Calculated properties

IGZO (R3m, no. 160), oxygen monovacancy (V_O), ordered model, O site with 1 Ga and 3 Zn neighbors, q = +2, defect density 1e20 cm⁻³, without phonon-carrier scattering, isotropic average; PBEsol (partly with r2SCAN force constants) + T-matrix and Boltzmann transport (remark: the same calculation in r2SCAN missed its lab check on dopants that give free carriers; the defect's scattering is probably a little low; the real, disordered material conducts heat much less well; a lower structure may have been missed; this charge state may not be the stable one); κ_L at 200 K: 26.8 W/mK; κ_L at 400 K: 12.8 W/mK; κ_L at 600 K: 8.51 W/mK
carbon (Fd-3m, no. 227), In_C, charge state +1, 2 unpaired electrons, free-carrier scattering neglected, defect concentration 1 × 10²⁰ cm⁻³; PBEsol (partly with r2SCAN force constants) + T-matrix and Boltzmann transport (remark: the same calculation in r2SCAN missed its lab check on dopants that give free carriers; leaves out scattering by the defect's spin or reorientation; rough, as its spin state depends on the k-points); κ_L at 200 K: 501 W/mK; κ_L at 400 K: 344 W/mK; κ_L at 600 K: 325 W/mK
c-boron nitride, Cr_B, charge state +1, 2 unpaired electrons, free-carrier scattering neglected, defect concentration 1 × 10²⁰ cm⁻³; HSE06 (partly with r2SCAN force constants) + T-matrix and Boltzmann transport (remark: the same calculation in r2SCAN missed its lab check on dopants that give free carriers; the defect's scattering is probably a little low; leaves out scattering by the defect's spin or reorientation; from a small supercell, whose images affect the defect strongly); κ_L at 200 K: 589 W/mK; κ_L at 400 K: 336 W/mK; κ_L at 600 K: 285 W/mK
beta-carborundum, H_C, charge state +1, off-site H (interstitial–vacancy-like), free-carrier scattering neglected, defect concentration 1×10²⁰ cm⁻³; HSE06 (partly with r2SCAN force constants) + T-matrix and Boltzmann transport (remark: the same calculation in r2SCAN missed its lab check on dopants that give free carriers; the defect's scattering is probably a little low; may not be converged in the phonon mesh; from a small supercell, whose images affect the defect strongly); κ_L at 200 K: 242 W/mK; κ_L at 400 K: 153 W/mK; κ_L at 600 K: 115 W/mK
bixbyite In2O3 (Ia-3), Na on In's site, C2-symmetric In site, neutral, 1e20 defects/cm³; r2SCAN + T-matrix and Boltzmann transport (remark: this method missed its lab check); κ_L at 200 K: 16.2 W/mK; κ_L at 400 K: 8.17 W/mK; κ_L at 600 K: 5.70 W/mK
alpha-gallia, Zn_Ga, direction-averaged, q = -1, n_def = 1e20 cm⁻³, carrier-phonon scattering not included; HSE06 (partly with r2SCAN force constants) + T-matrix and Boltzmann transport (remark: the same calculation in r2SCAN missed its lab check on dopants that give free carriers; the defect's scattering is probably a little low); κ_L at 200 K: 24.0 W/mK; κ_L at 400 K: 10.4 W/mK; κ_L at 600 K: 6.82 W/mK
wurtzite aluminium nitride (P63mc, no. 186), Ir_Al, direction-averaged, q = +2, n_def = 1e20 cm⁻³, carrier-phonon scattering not included; r2SCAN + T-matrix and Boltzmann transport (remark: this method missed its lab check on dopants that give free carriers; the defect's scattering is probably a little low); κ_L at 200 K: 121 W/mK; κ_L at 400 K: 84.4 W/mK; κ_L at 600 K: 64.5 W/mK
cubic boron monoarsenide, Cu_i, +1 charge state, 1 × 10²⁰ defects per cm³, excluding phonon scattering by free carriers; HSE06 (partly with r2SCAN force constants) + T-matrix and Boltzmann transport (remark: the same calculation in r2SCAN missed its lab check on dopants that give free carriers); κ_L at 200 K: 215 W/mK; κ_L at 400 K: 135 W/mK; κ_L at 600 K: 108 W/mK
cubic aluminum monophosphide, phosphorus monovacancy (V_P), +3 charge state, 1 × 10²⁰ defects per cm³, excluding phonon scattering by free carriers; PBEsol (partly with r2SCAN force constants) + T-matrix and Boltzmann transport (remark: the same calculation in r2SCAN missed its lab check on dopants that give free carriers; the defect's scattering is probably a little low; a lower structure may have been missed; this charge state may not be the stable one); κ_L at 200 K: 42.8 W/mK; κ_L at 400 K: 25.4 W/mK; κ_L at 600 K: 18.7 W/mK
w-indium mononitride, P_In, direction-averaged, q = +2, n_def = 1e20 cm⁻³, carrier-phonon scattering not included; HSE06 (partly with r2SCAN force constants) + T-matrix and Boltzmann transport (remark: the same calculation in r2SCAN missed its lab check on dopants that give free carriers; the defect's scattering is probably a little low); κ_L at 200 K: 88.3 W/mK; κ_L at 400 K: 46.6 W/mK; κ_L at 600 K: 32.7 W/mK
zinc-blende aluminium arsenide (F-43m, no. 216), P_As, charge q = 0, n_def = 1×10²⁰ cm⁻³; r2SCAN + T-matrix and Boltzmann transport (remark: this method missed its lab check); κ_L at 200 K: 93.9 W/mK; κ_L at 400 K: 48.6 W/mK; κ_L at 600 K: 32.0 W/mK
m-zirconium oxide, Zn_Zr, direction-averaged, q = -2, n_def = 1e20 cm⁻³, carrier-phonon scattering not included; HSE06 (partly with r2SCAN force constants) + T-matrix and Boltzmann transport (remark: the same calculation in r2SCAN missed its lab check on dopants that give free carriers; the defect's scattering is probably a little low; the host's anharmonic force constants fit less well than usual); κ_L at 200 K: 12.6 W/mK; κ_L at 400 K: 6.92 W/mK; κ_L at 600 K: 5.04 W/mK
wurtzite zinc monoxide (P63mc, no. 186), oxygen monovacancy (V_O), direction-averaged, at a neutral defect density of 1e20 cm^-3; PBEsol (partly with r2SCAN force constants) + T-matrix and Boltzmann transport (remark: the same calculation in r2SCAN missed its lab check; a lower structure may have been missed; this charge state may not be the stable one); κ_L at 200 K: 49.2 W/mK; κ_L at 400 K: 24.1 W/mK; κ_L at 600 K: 15.4 W/mK
zinc-blende GeSi (F-43m), Au on Si's site, ordered model, charge -1, no free-carrier scattering, 1e20 defects/cm³; HSE06 (partly with r2SCAN force constants) + T-matrix and Boltzmann transport (remark: the same calculation in r2SCAN missed its lab check on dopants that give free carriers; rough, as its electronic state depends on the k-points; the real, disordered material conducts heat much less well; the force constants are rough); κ_L at 200 K: 36.0 W/mK; κ_L at 400 K: 23.3 W/mK; κ_L at 600 K: 18.5 W/mK
α-gallium mononitride, As_Ga, direction-averaged, at a neutral defect density of 1e20 cm^-3; PBEsol (partly with r2SCAN force constants) + T-matrix and Boltzmann transport (remark: the same calculation in r2SCAN missed its lab check); κ_L at 200 K: 145 W/mK; κ_L at 400 K: 80.2 W/mK; κ_L at 600 K: 58.0 W/mK
diamond cubic elemental silicon (Fd-3m, no. 227), Bi_Si, +1 charge state, 1 × 10²⁰ defects per cm³, excluding phonon scattering by free carriers; HSE06 (partly with r2SCAN force constants) + T-matrix and Boltzmann transport (remark: the same calculation in r2SCAN missed its lab check on dopants that give free carriers; from a small supercell, whose images affect the defect strongly); κ_L at 200 K: 78.9 W/mK; κ_L at 400 K: 50.7 W/mK; κ_L at 600 K: 37.8 W/mK
ZB indium monophosphide, Fe_In, charge state -1, 4 unpaired electrons, free-carrier scattering neglected, defect concentration 1 × 10²⁰ cm⁻³; r2SCAN + T-matrix and Boltzmann transport (remark: this method missed its lab check on dopants that give free carriers; the defect's scattering is probably a little low; leaves out scattering by the defect's spin or reorientation); κ_L at 200 K: 50.5 W/mK; κ_L at 400 K: 27.2 W/mK; κ_L at 600 K: 17.7 W/mK
α-Al2O3 (R-3c), interstitial N, charge -3, no free-carrier scattering, 1e20 defects/cm³, averaged over directions; PBEsol (partly with r2SCAN force constants) + T-matrix and Boltzmann transport (remark: the same calculation in r2SCAN missed its lab check on dopants that give free carriers; the defect's scattering is probably a little low); κ_L at 200 K: 44.8 W/mK; κ_L at 400 K: 20.0 W/mK; κ_L at 600 K: 13.7 W/mK
zinc-blende gallium monophosphide, W_Ga, charge state +1, 2 unpaired electrons, free-carrier scattering neglected, defect concentration 1 × 10²⁰ cm⁻³; r2SCAN + T-matrix and Boltzmann transport (remark: this method missed its lab check on dopants that give free carriers; the defect's scattering is probably a little low; leaves out scattering by the defect's spin or reorientation); κ_L at 200 K: 51.2 W/mK; κ_L at 400 K: 29.1 W/mK; κ_L at 600 K: 21.1 W/mK
c-boron monophosphide, Be_B, -1 charge state, 1 × 10²⁰ defects per cm³, excluding phonon scattering by free carriers; HSE06 (partly with r2SCAN force constants) + T-matrix and Boltzmann transport (remark: the same calculation in r2SCAN missed its lab check on dopants that give free carriers); κ_L at 200 K: 642 W/mK; κ_L at 400 K: 269 W/mK; κ_L at 600 K: 175 W/mK
β-Si3N4 (P63/m), interstitial Zn, charge +2, no free-carrier scattering, 1e20 defects/cm³, averaged over directions; PBEsol (partly with r2SCAN force constants) + T-matrix and Boltzmann transport (remark: the same calculation in r2SCAN missed its lab check on dopants that give free carriers; the defect's scattering is probably a little low; this method makes the pure crystal's conductivity far too high; rough, as an atom is too loosely held to be harmonic); κ_L at 200 K: 155 W/mK; κ_L at 400 K: 78.8 W/mK; κ_L at 600 K: 52.2 W/mK
monoclinic hafnium dioxide, H_i, direction-averaged, q = -1, n_def = 1e20 cm⁻³, carrier-phonon scattering not included; PBEsol (partly with r2SCAN force constants) + T-matrix and Boltzmann transport (remark: the same calculation in r2SCAN missed its lab check on dopants that give free carriers; the defect's scattering is probably a little low; the host's anharmonic force constants fit less well than usual); κ_L at 200 K: 17.6 W/mK; κ_L at 400 K: 8.64 W/mK; κ_L at 600 K: 5.94 W/mK
cubic indium monoarsenide (F-43m, no. 216), Zn_In, -1 charge state, 1 × 10²⁰ defects per cm³, excluding phonon scattering by free carriers; r2SCAN + T-matrix and Boltzmann transport (remark: this method missed its lab check on dopants that give free carriers; the defect's scattering is probably a little low; the change in the bonds probably reaches beyond the atoms calculated; the host's gap nearly or wholly closes in this functional); κ_L at 200 K: 31.5 W/mK; κ_L at 400 K: 14.8 W/mK; κ_L at 600 K: 9.17 W/mK